compound	space group	case	method	remark	result
YScAl2N4 (11-20) surface	R3m, No. 160	7.8 Å film	rev-vdW-DF2	-	E_vac − E_VBM 3.8 eV
ZrS2 (001) surface	Fd-3m, No. 227	12.9 Å film	HSE06	-	surface energy σ 0.5 J/m2
CaRh2GaSi	P4/nmm, No. 129	-	r2SCAN	-	length of lattice vector a 4.129 Å; unit cell dimension c 10.04 Å; mass density 6.670 g cm⁻³; mean nearest-neighbour distance 2.551 Å; smallest interatomic separation 2.364 Å
LiNbWO6	P-421m	-	optB88-vdW	doubtful: it includes the strain energy of another functional's geometry	E_f -2.7 eV atom⁻¹
Ag3TeS3 (001) surface	P2_1/m, No. 11	8.1 Å film	r2SCAN	-	work function φ 5.1 eV
ZrSn4S2Se8	Cm, No. 8	-	SevenNet-0+D3(BJ) (machine-learned potential)	-	softest optical mode frequency at q = 0 (negative if unstable) 32.13 cm^-1
In2Te	P-3m1, No. 164	-	HSE12s	-	calculated band gap 0.0 eV
Pb7S2Te5	P-1, No. 2	point defect Ge_Pb (next to 3 S and 3 Te), 1 in 14	r2SCAN	doubtful: the cells may differ in a second way, such as a distortion that only some of them made, so their differences needn't come from the stated change	energy of substitution 1.1 eV
SnGeSTe	Pm	-	HISS	-	m_e* 0.30 m_0
Pb3Sn3S2Se4	P-3m1, No. 164	-	r2SCAN	-	length of lattice vector a 4.265 Å; unit cell dimension c 20.93 Å
PdCu2Al (110) surface	F-43m, No. 216	8.3 Å film	PBEsol	-	work function φ 4.9 eV
Co4CdSi3	R3, No. 146	-	PBEsol	-	mean atomic volume 12 A^3/atom
Fr5Br2I3	C2/m	(110) surface, 10.1 Å film	r2SCAN	-	surface energy σ 0.2 J/m2
Ga6PAs3Sb2	C222, No. 21	neutral point defect O_i, 24-atom cell, from the pure elements	PBEsol	doubtful: it relaxed to a cell whose proportions differ from the given one's by over 8%	formation energy -1.7 eV
Heusler FeCo2Ge	Fm-3m, No. 225	point defect Zn_Fe, 1 in 8	LDA	doubtful: it includes the strain energy of another functional's geometry	energy of substitution -0.6 eV
ZrTi2GeO8	C222, No. 21	neutral point defect v_O (next to 2 Ti and 1 Zr), 72-atom cell	RS-DDH	-	calculated max. energy gap near E_F 3.126 eV; calculated HOMO-LUMO energy gap ΔE_HL 1.392 eV